Computed values

## amorphous HfO2 on amorphous SiO2 (model 2), mean line of the regular O atoms inside the amorphous SiO2 in a stack
PBEsol on HSE06 geometries results
remark: one small model of the interface
standard deviation over atoms of the initial-state O 1s shift: 0.15 eV

## W (space group Im-3m), Sb on W's site at the 1/2⟨111⟩ screw dislocation, Burgers vector 1/2⟨111⟩, line along ⟨111⟩, one defect per 8.2 Å of line
r2SCAN on PBEsol geometries results
remark: this method missed its lab check
binding energy to the dislocation (positive if they attract): 1.02 eV

## Si(100)-(2×1), with one H on each dimer atom, etch step (*Si)2(*SiH)SnF + HF(g) + H2O(g) → (*Si)2SnF2 + *SiH2 + H2O(g) (HF breaking the Sn-Si dimer bond, with H2O as the proton's relay; Sn in place of the reacting Si atom), 1.18 nm² cell
r2SCAN+rVV10 results
remark: its k-points omit Γ, so the gap may be too wide
highest occupied level of the slab (before the step, relative to vacuum): -5.59 eV
lowest unoccupied level of the slab (before the step, relative to vacuum): -3.97 eV
highest occupied level of the slab (after the step, with any gaseous product gone, relative to vacuum): -5.71 eV

## hydroxylated (-111) surface of monoclinic HfO<sub>2</sub> with 2.3 terminal and 2.3 bridging OH groups per nm², surface O atom (bonded to H and 3 Hf; donating an H bond to Cl; 1.1 Å below the adsorbate-free surface's top heavy atom) beside reacted Si(nPr)Cl3 (split into C3H7Cl2Si (on Hf and O) and Cl (on Hf)), areal coverage of 0.76 per square nanometer
r2SCAN on r2SCAN+rVV10 geometries results
remark: other products may be lower
Bader charge of O (ground state): -1.38 e
Bader charge of O (with the core hole, counting its charge): -0.93 e

## an O vacancy near the interface of SiO2 on Si(001) (model 2), 2.5 Å into the amorphous SiO2 from interface 1, at a site bonded to 2 Si
TASK results
remark: one site in one model; one charge is only metastable; the same calculation in HSE06 missed its lab check
transition level above valence band of Si (+2/+1): -0.75 eV
transition level above valence band of Si (+2/0): -1.75 eV
transition level above valence band of Si (+1/0): -2.75 eV

## intermetallic RuAl(110) surface (space group Pm-3m, no. 221), Ru atom nearest the vacuum, 16.9 Å slab cut between atomic layers separated by 2.11 Å, top and bottom both ending in Ru and Al, positions optimized in the 1×1 cell
r2SCAN meta-GGA results
remark: r2SCAN probably overstates the clean faces' magnetism
outward displacement from the bulk site: -0.01 Å
lateral displacement from the bulk site: 0.00 Å
Bader charge: -1.74 e
shortest Ru-Al distance: 2.58 Å
atomic magnetic moment: 0.38 μB

## bare Mo(110), S atom (bonded to H and C, and to 2 Mo of the surface) of intact adsorbed BuSH, coverage 0.89 per nm²
RPBE ΔSCF on r2SCAN+rVV10 geometries results
remark: not checked against measurements; at best metastable, as a reacted form is lower
core-level S 2p3/2 binding-energy shift (relative to S bonded to H and C in gaseous BuSH, after adding the adsorbate-free surface's work function): -0.59 eV

## post-reactive complex for TaF<sub>5</sub> + Al(CH<sub>3</sub>)<sub>2</sub>Cl → TaClF<sub>4</sub> + Al(CH<sub>3</sub>)<sub>2</sub>F (ligand exchange, gas phase), S = 0
ωB97M-V//ωB97X-D3(BJ) results
remark: not checked against measurements
enthalpy at 298 K relative to the separated reactants: -141.4 kJ/mol

## gallium nitride GaN, point defect B<sub>Ga</sub>, charge +1, spin 1/2, about C3v symmetry, nucleus: Ga with 4 N at 1.95 Å, 2.96 Å from the atom with the most spin
r2SCAN on HSE06 geometries results
quadrupole coupling eQVzz/h of ⁶⁹Ga: 0.42 MHz
net spin on the atom (in its Voronoi cell): -0.004 electrons

## a 3-layer stack of GaS in AbbA CaaC AbbA stacking, sites lettered from the bottom, anions in capitals
rev-vdW-DF2 with spin-orbit coupling results
remark: not checked against measurements
valence band maximum relative to the vacuum above (at 0.13 of the way from Γ to K): -6.000 eV
share of the valence band maximum on layer 1 from the bottom: 25 %
share of the valence band maximum on layer 2 from the bottom: 51 %
share of the valence band maximum on layer 3 from the bottom: 25 %
conduction band minimum relative to the vacuum above (at Γ): -4.150 eV
share of the conduction band minimum on layer 1 from the bottom: 30 %

## 3C-SiC, point defect Gd<sub>C</sub>
r2SCAN meta-GGA results
remark: this charge state isn't settled
distance from the Gd atom to its nearest neighbour, C (charge +1): 2.46 Å
displacement of the Gd atom from the lattice site (charge +1): 0.90 Å

## charge-compensated Gd/Ce co-doped polar orthorhombic ZrO<sub>2</sub> (Pca2_1) with Gd on 6.25% and Ce on 3.12% of cation sites and vacancies on 1.56% of O sites, stress-free, one Zr<sub>29</sub>Gd<sub>2</sub>CeO<sub>63</sub> SQS, monodomain, 1 = long axis, 3 = polarization direction with fluorite as the nonpolar reference
DFT (PBEsol) results
remark: not checked against measurements
elastic constant C44: 73 GPa
elastic constant C55: 70 GPa
elastic constant C66: 100 GPa

## calcium-doped HfO<sub>2</sub> in the polar Pca2_1 phase, Ca on 3.12% of cation sites with compensating V_O on 1.56% of O sites, (001) layer under equibiaxial strain of -3%, one Hf<sub>31</sub>CaO<sub>63</sub> special quasi-random cell, domain-wall-free switching through Pbcm with oxygen displaced across the cation layers
r2SCAN+rVV10 results
volume per cation site (at the transition state): 31.93 Å³
calculated band gap (at the transition state): 3.7 eV

## 2H-WS<sub>2</sub> (space group P6<sub>3</sub>/mmc, no. 194), point defect I<sub>S</sub>
DD-RSH-CAM results
remark: this method missed its lab check
highest stable charge: 1 e

## Cu(111) (clean surface), C atom (in CH3In; bonded to 3 H and In) of reacted InMe3 (split into CH3In (on Cu) and 2 × CH3 (on Cu)), areal coverage of 1.14 per square nanometer
r2SCAN ΔSCF on r2SCAN+rVV10 geometries results
remark: not checked against measurements; other products may be lower; the hole is probably overscreened in this small cell; a charge-transfer final state, so the main line may lie higher
core-level C 1s binding-energy shift (relative to C bonded to 3 H and In in gaseous InMe3, after adding the adsorbate-free surface's work function): -0.58 eV
final-state (screening) part of the C 1s shift (relative to C bonded to 3 H and In in gaseous InMe3, after adding the adsorbate-free surface's work function): -2.07 eV

## quartz (SiO<sub>2</sub>) (space group P3<sub>2</sub>21, no. 154), As<sub>Si</sub>–V<sub>O</sub> complex, μ<sub>tot</sub>(q = +1) = 0 μB, μ<sub>tot</sub>(q = 0) = 1 μB, q = 0 in a metastable atomic configuration
r2SCAN meta-GGA results
remark: one vibration describes it poorly; such barriers missed their lab check, and real ones can be far lower
classical capture barrier from the configuration-coordinate curves (hole capture at charge 0): 0.68 eV